Simulation summary

Within r2SCAN on HSE06 geometries, the yttrium-zirconium pair (Y(Hf)–Zr(Hf)) in monoclinic HfO2 (charge 0, spin 1/2, about C1 symmetry, nucleus: Y with 7 O at 2.16 to 2.37 Å, part of the defect, 2.37 Å from the atom with the most spin) is found to have a Voronoi atomic spin population ρ of -0.005 electrons.
C on Si's site next to vanadium (V, which isn't a vacancy) on Si's site in 4H-SiC (P63mc) (4H polytype, charge 0, spin 1/2, on the quasi-cubic site of Si and the quasi-cubic site of Si, about C1 symmetry, nucleus: Si with 4 C at 1.87 to 1.89 Å, 3.14 Å from the atom with the most spin) was studied in PBEsol on HSE06 geometries, where its Voronoi atomic spin population ρ equals 0.012 electrons.
Tellurium on the oxygen site in monoclinic ZrO2 (charge -1, spin 1/2, on the O site with 3 Zr at a mean 2.09 Å, about C1 symmetry, nucleus: Zr with 7 O at 2.04 to 2.30 Å, 3.07 Å from the atom with the most spin) was studied in HSE, where its Voronoi atomic spin population ρ equals 0.173 electrons, its s-orbital spin population in the atom's PAW sphere equals 0.009 electrons, its p-orbital spin population in the atom's PAW sphere equals 0.001 electrons, its integrated d spin density inside the atomic PAW sphere equals 0.121 electrons and its f-orbital spin population in the atom's PAW sphere equals 0.001 electrons.
Within DD-PBE0 on HSE06 geometries, the tungsten-yttrium pair (W(Hf)–Y(Zr)) in ordered Hf0.5Zr0.5O2 (Pc) (polar orthorhombic phase, Hf and Zr in alternate (001) planes, charge -1, spin 1, about C1 symmetry, nucleus: Y with 8 O at 2.18 to 3.06 Å, part of the defect, 3.74 Å from the atom with the most spin) is found to have a Voronoi atomic spin population ρ of 0.004 electrons.